PbSn in Pmma, no. 51 / PBEsol / cell length a: 4.742 Å / b: 4.763 Å / c lattice constant: 6.710 Å / ρ: 7.142 g/cm³ / mean nearest-neighbour distance: 2.884 Å / minimum atomic pair distance r_min: 2.858 Å